## GaZnAsS (No. 160)
HSE results
HSE06 Fermi surface complexity factor for electrons: 0.9
HSE06 electron effective mass along the lightest direction: 0.14 m₀
HSE06 electron effective mass along the heaviest direction: 0.14 m₀
minimum same-k energy spacing from the lowest conduction band to the next near the conduction band minimum in HSE06: 0.62 eV
assured electron complexity factor (HSE06): 0.9
assured electron density-of-states effective mass (HSE06): 0.13 m₀